Calculated properties

| compound | system | theory | remark | lowest-energy removal cost among the sites examined, any ligands taken off the surface [eV] |
|---|---|---|---|---|
| Si(111), with one H on each top Si atom, after adsorbing 10.4 H per nm² | removal of one surface atom as SiH4(g), 1.15 nm² cell | rev-vdW-DF2//r2SCAN+rVV10 | not checked against measurements; a rebuilt layer, which a real surface needn't reach; an upper bound | 3.70 |